Simulation summary

(101)-oriented α-cristobalite SiO₂ with a single-silanol surface concentration of 4.9 × 10¹⁴ cm⁻², Cl atom (in C3H7ClSi; bonded to Si; accepting an H bond from O) of the adsorbed product of the step O-Si(nPr)Cl2* + H → O-Si(nPr)Cl* + HCl (earlier: Si(nPr)Cl3 binds at O-H and loses Cl as HCl), coverage 0.61 per nm² by PBEsol ΔSCF on r2SCAN+rVV10 geometries (remark: not checked against measurements; the product may have lower forms) => core-level Cl 2p3/2 binding-energy shift (relative to Cl bonded to Si in gaseous Si(nPr)Cl3) -0.70 eV
monoclinic O₂Zr, Mn_{Zr} center, in its lowest form at each charge by DD-r2SCAN (remark: not checked against measurements) => relaxation volume ΔV_rel of the -1 charge state, Fermi energy at the valence band edge 0.2 Å^3, V_rel (q = -1, E_F = CBM) -0.1 Å^3
wurtzite AlN alloyed with B at 4.17% of the cation sites, (0001) film at -1% biaxial strain, one quasi-random Al46B2N48 cell, lowest unconstrained path found for polarization reversal in 48 formula units by r2SCAN+rVV10 (remark: not checked against measurements) => energy barrier to polarisation reversal, ΔE_b 91.5 meV per formula unit
fluorinated hexagonal La2O3(0001), with 15.0 F per nm², surface O atom (bonded to 3 La; 2.8 Å below the surface's top heavy atom; one of 2 alike) by HSE06 ΔSCF on r2SCAN+rVV10 geometries (remark: its lab check passed, but had no case like this; one of several forms of this termination; the surface is metastable, as it has a lower form; the substrate's O line converged slowly; a little less sure, as it converged slowly) => O 1s BE shift from the substrate signal -0.36 eV
amorphous InGaZnO4 of low density (5.53 g/cm³), O atom (bonded to 1 In, 1 Ga and 2 Zn; 2.84 Å from the defect) at interstitial H (charge +1; as a hydroxyl; nearest metals Zn at 2.4 Å, Ga at 2.5 Å, Ga at 2.5 Å, In at 2.6 Å and In at 3.0 Å) by r²SCAN (remark: not checked against measurements; a learned potential made the glass; without the cell's charged background, about 0.2 eV higher per unit of positive charge; with the core hole its sign may differ) => initial-state chemical shift of the O 1s binding energy from its mean in the defect-free film 0.59 eV, initial-state O 1s core-level binding energy shift relative to the same atom in the defect-free structure 0.05 eV
AB-type thermal ALD of NiAl on the Al/Ni-terminated (110) face of NiAl (A = CpNi(allyl), B = AlH(CH₃)₂), doses: 10 Pa for 2 s then 100 Pa for 10 s, with 5 s purges by a mean-field microkinetic model on optB88-vdW//rev-vdW-DF2 (worse than guessing on published processes) (remark: this model missed its lab check; the model has no sink for the precursor's carbon, so any that stays limits growth; saturation is unsure, as dense layers rebuild the surface; no growth of NiAl, with solid C favoured; that may be false, as this functional puts deposition too far uphill; not yet steady) => net per-cycle Al growth at 200 °C 0.00 atoms/nm², net per-cycle Ni growth at 200 °C 0.00 atoms/nm²
bare tungsten(110), reaction Si2Cl6 → Si(SiCl3)Cl2* + Cl* at a full inhibitor layer of (dimethylamino)trimethylsilane (bound by SiMe3(NMe2) → SiC5H14N* + ½ H2; 2.0 per nm²), 1.48 nm² cell by rev-vdW-DF2//r2SCAN+rVV10 (remark: not checked against measurements; from a constrained structure, not a true saddle; the inhibitors move aside, over an unknown barrier; the top may be a constrained point on the way into the layer) => transition-state energy relative to the separated reactants 0.57 eV, transition-state energy difference between the inhibited and uninhibited surfaces (inhibited − uninhibited, each at its best site) 1.13 eV
AlN [P6₃mc], ordered alloy formed by replacing 1 out of every 8 Al atoms with Si, wurtzite structure, neutral Al7SiN8 cell of symmetry P3m1, in tension along [0001], other stresses relaxed by r²SCAN (remark: run without spin, though a magnetic state lies lower at the highest stress) => transverse strain along [21̄1̄0] at 13.8% tensile strain -1.8 %, transverse strain along [21̄1̄0] at 15% tensile strain -1.8 %
perovskite SrTiO3 with 3 Ba for Sr in 4 formula units, lowest arrangement found, (001) film at +3% biaxial strain, space group Pmm2, pseudocubic axes a ≤ b, single domain at 0 K and fixed strain by r2SCAN+rVV10 with PBEsol's Born charges and ε∞ (remark: this method missed its lab check; for one orientation of the dopants; the cell is polar, so this may be a frozen ferroelectric's response; omits the quantum motion that keeps real SrTiO3 non-polar) => out-of-plane dielectric constant between fields of ±1 MV/cm 67.5, field-induced polarization perpendicular to the film at 1 MV/cm 5.89 μC/cm², volumetric energy storage density (ESD) at 1 MV/cm applied across the film thickness 2.86 J/cm³
zinc-blende AsGa [F4̄3m], I_{As} center, charge +2, no free-carrier scattering, 1e20 defects/cm³ by HSE06 (partly with r2SCAN force constants) + T-matrix and Boltzmann transport (remark: the same calculation in r2SCAN missed its lab check on dopants that give free carriers) => ⟨τ_ph-def⁻¹⟩ at 0.5 THz (mass difference only) 0.0059 ns⁻¹, ⟨τ_ph-def⁻¹⟩ at 1 THz (mass difference only) 0.12 ns⁻¹, ⟨τ_ph-def⁻¹⟩ at 1.5 THz (mass difference only) 1.1 ns⁻¹, ⟨τ_ph-def⁻¹⟩ at 2 THz (mass difference only) 9.5 ns⁻¹, ⟨τ_ph-def⁻¹⟩ at 3 THz (mass difference only) 6.4 ns⁻¹, ⟨τ_ph-def⁻¹⟩ at 4 THz (mass difference only) 3.0 ns⁻¹
N on O's site in amorphous In-Ga-Zn oxide (In:Ga:Zn = 2:3:1), at an O site originally bonded to Ga at 1.85 Å, Ga at 2.02 Å, In at 2.09 Å, Fermi level at the conduction band minimum, against ½N2 and ½O2 by HISS (remark: a learned potential made the glass; not checked against measurements, and a related check on crystals missed; one site in one model; includes a lasting rearrangement of the glass) => E^f (q = -1) 3.66 eV
amorphous InGaO_x (In/Ga = 1/2), Ga atom (neighbours O at 1.89, 1.93, 1.94, 1.97 and 2.22 Å; nearest metal In at 2.99 Å; 2.28 Å from the defect) at interstitial H (charge +1; as a hydroxyl; nearest metals Ga at 2.3 Å, In at 2.5 Å, In at 2.5 Å, Ga at 2.7 Å and Ga at 2.9 Å) by r²SCAN (remark: such values missed their lab check; a learned potential made the glass) => ⁷¹Ga quadrupole coupling constant (C_Q) 28.8 MHz, EFG asymmetry parameter η 0.53
the reaction I2* → 2 I* on Ru/Si-terminated CsCl-type RuSi(110) by rev-vdW-DF2 (remark: this method missed its lab check; no saddle, as the path falls straight to the products; a reactant or product has no intact minimum) => E_max(proposed path) − E(gas-phase reactant) -2.09 eV
rutile (O₂Ti), Ni_{Ti} center by r2SCAN with HSE06 band edges (remark: such peaks were too low in GaN; this method missed its lab check on levels) => E_em (radiative e⁻ capture, initial charge -1) 1.15 eV
gas-phase silylation Ta((CH3)3CN)(N(CH3)2)3 + SiH4 → Ta((CH3)3CN)(N(CH3)2)2(SiH3) + HN(CH3)2 by ωB97X-D3(BJ) => entropy of reaction at 298 K and 1 bar 55.6 J/(mol K), ΔZPE of reaction 10.3 kJ mol⁻¹
interstitial O at the coincidence interface of B20 CoSi(001) with TiN(001), most stable interstitial site, one solute atom per 0.77 nm², matched at 4:9 surface cells, rotated by 0°, TiN strained by -2.4% and -2.4% by r²SCAN (remark: not checked against measurements; an idealized interface, with no sites tried inside the TiN; may not be fully relaxed; the host has moments that may be an artifact; the interface was relaxed in a higher electronic state) => energy change on segregation from an interstitial site in bulk CoSi (negative if energetically favourable) -3.49 eV
reaction Pt(CH3)3(Cp)* → Pt(CH3)3* + (Cp)* on Si-terminated PtSi(011) (axes b < a < c) by harmonic transition-state theory on RPBE//rev-vdW-DF2 (remark: the path may rise further; only an estimate, as no saddle converged) => log10 k_b (s⁻¹ per site, unit coverages) at 300 °C -5.8, log10 of the reactive sticking probability at 300 °C -11.9
surface-bound Si₂Cl₆ on silicon-terminated CoSi₂(111) by rev-vdW-DF2 => chlorine–silicon bond length in the adsorbate 2.05 Å, length of the Si–Si bond in the adsorbed state 2.37 Å
dangling bond of N3≡Si• type near the Si₃N₄ interface with both polar faces of GaN, 1.0 Å into the amorphous Si3N4 from interface 2, the N face, (000-1), of GaN against Si3N4, total charge 0, reaction: Si• + H2 → Si-H + H by RPBE (remark: one path at one site in one model; not checked against measurements) => initial-state energy relative to the isolated neutral dangling bond and gas-phase H₂ 0.49 eV, E_TS − E(DB⁰) − E(H₂, gas) 1.12 eV, reaction energy at infinite separation of reactants and products 0.86 eV
HfZrO4 [P21], interstitial Al, an ordered alloy by r2SCAN with HSE06 band edges + a polaron self-interaction correction (remark: a lower state may be missing; a charge may not be stable; the host's gap may be too narrow) => (+3/+2) level relative to the valence band maximum 4.45 eV, (+3/+2) level's depth below the conduction band minimum 1.26 eV
clean (111) surface of rhodium, Si atom (bonded to 3 Rh of the surface) of the adsorbed product of the step SiH3* → SiH2* + H* (earlier: SiH4 dissociates at its bond to H), coverage 1.01 per nm² by r2SCAN ΔSCF on r2SCAN+rVV10 geometries (remark: not checked against measurements; two H had left the Si atom beforehand, which the equation doesn't show; the product may have lower forms) => ΔE_B(Si 2p3/2) relative to Si bound to 4 H in SiH₄(g), with the adsorbate-free work function φ added to the Fermi-referenced E_B -3.38 eV, initial-state Si 2p3/2 binding energy shift (vs. Si bound to 4 H in gaseous SiH₄, work function of the adsorbate-free surface added) 1.01 eV, screening contribution ΔE_scr to the Si 2p3/2 XPS shift from Si with 4 H nearest neighbours in SiH₄ vapour, after adding the surface's pre-adsorption work function -4.39 eV
sublimation 1/2 Ti2(C6H15NSi)2(NMe2)4(s) → TiC10H27N3Si(g) (C6H15NSi has SMILES CC(C)(C)[Si](C)(C)[N-2]), molecular crystal, space group P21/c, 2 formula units per primitive cell by r2SCAN+rVV10//rev-vdW-DF2 (remark: the same calculation in rev-vdW-DF2 missed its lab check on differences between like compounds) => static sublimation energy without vibrational contributions 308.4 kJ mol⁻¹, ΔH_sub(298 K) 304.4 kJ mol⁻¹
gas-phase dissociative ionization e⁻ + SiH2(iPr) → SiH(iPr)⁺ + H + 2 e⁻ by B2GP-PLYP-D3(BJ)//ωB97X-D3(BJ) (remark: not checked against measurements) => E_th (thermochemical, 0 K) 10.69 eV
wurtzite ZnO with Be on 25% of the cation sites, (0001) film at -3% biaxial strain, one quasi-random Zn36Be12O48 cell, single domain by r2SCAN+rVV10 => frozen-ion elastic constant C33 393 GPa